formula & symmetry & system & theory & remark & result \\
\hline
monoclinic HfO2 & P21/c & La on Hf's site next to a vacancy of O, on the O site with 3 Hf neighbours at a mean 2.08 Å, net spin 1 μB at charge +2 and 0 μB at charge +1 & HISS & the host also self-traps holes; such values missed their lab check & vertical photoionization energy for hole emission from charge state +2 2.19 eV \\
β-Si$_3$N$_4$ & - & substitutional Os impurity at the Si site, net magnetization 1 μB (q = -3), 2 μB (q = -4) & hybrid DFT (HSE06) & one charge is never the lowest (negative U); the spin is unsure; an unsure charge correction; such energies were too low in their lab check & optical ionization energy (vertical) for electron detrapping from charge -4 1.92 eV; vertical emission energy for radiative hole capture at charge state -4 3.85 eV \\
β-Ga$_2$O$_3$ & - & substitutional Mg impurity at the Ga site, Ga sublattice position coordinated by 6 O atoms, mean separation 2.00 Å, total spin magnetization 1 μB (charge state 0), 0 μB (charge state -1) & hybrid DFT (HSE06) & the host also self-traps holes; this level is far from its measurements; such energies were too low in their lab check & vertical photoionization energy for hole emission from charge state 0 2.14 eV \\
InGaZnO$_4$ & #10 & substitutional Sb impurity at the Ga site, ordered-cation model, N↑ − N↓ equivalent to 0 μB at q = +2 and 1 μB at q = +1 & HISS & one charge is never the lowest (negative U); such values missed their lab check & optical ionization energy (vertical) for electron detrapping from charge +1 2.21 eV; vertical emission energy for radiative hole capture at charge state +1 1.84 eV \\